DFT results

Formula & Symmetry & Method & Remark & Result \\
\hline
MnTa₄Se₈ (manganese tantalum selenide) & F4̄3m, no. 216 & r2SCAN shifted to the HSE06 gap & - & 589 nm absorption coefficient due to k-conserving transitions 18 per μm; photovoltaic efficiency limit of a 0.5 μm film from direct optical transitions 24.2 % \\
PtCu₂Au intermetallic & Pmmm, no. 47 & DFT (r2SCAN) & metallic, and in good metals electrons carry most of the heat & Pugh ratio (K/G) 3.28; longitudinal acoustic velocity 4.09 km/s; transverse speed of sound 1.90 km/s; average sound velocity 2.14 km/s; ΘD 265 K; minimum lattice thermal conductivity κ_min 0.76 W/(m·K) \\
VMn2NiP2 & Pmc21 & DFT (r2SCAN) & - & principal component of the electric field gradient at the vanadium site -2.37 ×10²¹ V/m²; V quadrupolar asymmetry parameter ηQ 0.71; magnitude of the V quadrupole coupling constant 2.98 MHz; highest nuclear quadrupole resonance frequency of vanadium 0.603 MHz; principal component of the electric field gradient at the nickel site -1.69 ×10²¹ V/m²; Ni quadrupolar asymmetry parameter ηQ 0.54 \\
orthorhombic gadolinium scandate & - & DFT (r2SCAN) & - & ⟨μ_spin(Gd)⟩ including induced moments 7 μB \\
AuNd₂P₂O & C2/m, no. 12 & DFT (r2SCAN) & - & mean Bader basin volume V_Bader of Nd 18.3 Å³; mean Bader basin volume V_Bader of Au 24.0 Å³; mean Bader basin volume V_Bader of P 23.4 Å³; mean Bader basin volume V_Bader of O 13.7 Å³ \\
Na₄ScRh₃O₈ (sodium scandium rhodium oxide) & R3̄m, no. 166 & r2SCAN + SOC & - & valence-band spin-splitting energy 0.00 meV; VB spin-splitting coefficient α 0.00 eV Å; spin splitting of the conduction band 0.00 meV; conduction band spin splitting parameter αc 0.00 eV Å \\
Na₂BaSi₄ (sodium barium silicide) & Ima2, no. 46 & DFT (r2SCAN) & - & number of 5p electrons per barium atom in filled states 6.0; occupied Ba 5p band center relative to the valence band maximum -13.40 eV; number of 3p electrons per silicon atom in filled states 3.1; occupied Si 3p band center relative to the valence band maximum -2.19 eV \\
MoNi₆Al intermetallic & P4/mmm, no. 123 & DFT (r2SCAN) & - & R at λ = 450 nm 65 %; R at λ = 550 nm 67 %; R at λ = 633 nm 68 %; R at λ = 650 nm 69 % \\
Nb3MoGa & Imma & DFT (r2SCAN) & - & free-carrier plasma frequency 2.70 eV; Fermi-surface rms average of vF 2.92 ×10⁵ m/s; product of resistivity and mean free path 22.5 ×10⁻¹⁶ Ω m²; plasma frequency along the direction where it is lowest 2.33 eV; maximum plasma frequency 2.87 eV; product of resistivity and electron mean free path along the most favourable axis 20.2 ×10⁻¹⁶ Ω m² \\
Sr₂FeHfO₆ (strontium iron hafnium oxide) & P4/mmm, no. 123 & DFT (r2SCAN) & - & ⟨μ_spin(Fe)⟩ including induced moments 3.93 μB \\
AgZn₃ intermetallic & P6₃/mmc, no. 194 & DFT (r2SCAN) & - & average net Bader charge per Ag atom -0.38 e; average net Bader charge per Zn atom 0.13 e \\
Ca₂Pt₂Zn₃Ga intermetallic & Cm, no. 8 & DFT (r2SCAN) & - & elastic tensor component C11 74.5 GPa; elastic tensor component C12 37.7 GPa; elastic tensor component C13 21.5 GPa; elastic tensor component C22 118 GPa; elastic tensor component C23 77.8 GPa; elastic tensor component C33 79.2 GPa \\
La3IrSn2 & Pnma & DFT (r2SCAN) & - & number of 5s electrons per tin atom in filled states 1.4; EF-referenced center of mass of the occupied Sn 5s partial DOS -7.28 eV; number of 5p electrons per tin atom in filled states 2.9; EF-referenced center of mass of the occupied Sn 5p partial DOS -1.82 eV \\
Ba₂LaGaTe₅ (barium lanthanum gallium telluride) & Cmc2₁, no. 36 & r2SCAN+rVV10 shifted to the HSE06 gap & - & refractive index na at 589 nm 3.08; nb(589 nm) 2.90; refractive index for 589 nm light polarised parallel to the c-axis 2.91 \\
C₄H₁₄Cl₂N₂S₂Te & P1̄, no. 2 & r2SCAN+rVV10 & - & energy above hull (E_hull) 85 meV atom⁻¹; cohesive energy of the solid 3.71 eV per atom; density ρ 1.97 g/cm³; formation energy with SOC -0.330 eV per atom \\
copper(II) tetrachlorogallate (CuGa₂Cl₈) & P2₁/c, no. 14 & r2SCAN+rVV10 & - & density of states effective mass for electrons 18 m0; effective density of states in the conduction band at 300 K 1.9e+21 per cm³; spacing of the two lowest conduction bands in the spin channel of the CBM 0.00 eV; energy distance to the bottom of the conduction band of opposite spin 3.26 eV; hole effective mass mh* 12 m0; hole mass mh along the layers 8.8 m0 \\
ScSr₂LiB₄O₁₀ & P2₁/c, no. 14 & r2SCAN shifted to the HSE06 gap & - & energy at which direct absorption first reaches 1 per micrometre 7.02 eV; theoretical optical absorption onset relative to Eg 0.26 eV; energy at which direct absorption first reaches 10 per micrometre 7.28 eV; 589 nm absorption coefficient due to k-conserving transitions 0.00 per μm; photovoltaic efficiency limit of a 0.5 μm film from direct optical transitions 0.0 % \\
Cs₂Cu₃HfF₁₂ (cesium copper hafnium fluoride) & R3̄m, no. 166 & DFT (r2SCAN) & - & elastic tensor component C11 80.5 GPa; elastic tensor component C12 30.6 GPa; elastic tensor component C13 21.2 GPa; elastic tensor component C33 55.8 GPa; elastic tensor component C44 14.3 GPa; elastic tensor component C14 -1.3 GPa \\
KTlPuCl₆ (potassium thallium plutonium chloride) & P3̄1c, no. 163 & hybrid DFT (HSE06) & - & theoretical VBM–CBM gap 2.08 eV \\
HgAg₂SiSe₂S₂ & C2, no. 5 & DFT (r2SCAN) & - & Pugh ratio (K/G) 3.44; longitudinal acoustic velocity 3.42 km/s; transverse speed of sound 1.56 km/s; average sound velocity 1.76 km/s; ΘD 182 K; minimum lattice thermal conductivity κ_min 0.44 W/(m·K) \\
NaAgSnBr₄ (sodium silver tin bromide) & Imma, no. 74 & r2SCAN+rVV10 & - & ΔEf -0.95 eV per atom \\
BaHfSeS2 & P4/mmm & r2SCAN + SOC & - & valence-band split-off energy 0.13 eV; valence-band spin-splitting energy 0.00 meV; VB spin-splitting coefficient α 0.00 eV Å; conduction-band spin-orbit splitting ΔSO 0.22 eV; spin splitting of the conduction band 0.00 meV \\
Ta4V2Ga3C3 & C2/c & DFT (r2SCAN) & - & density of states at the Fermi level with spin-orbit coupling 0.50 per eV per atom \\
Mg₂NbPt₃Sb₃ (magnesium niobium platinum antimonide) & Cc, no. 9 & DFT (r2SCAN) & - & electron effective mass 0.65 m0 \\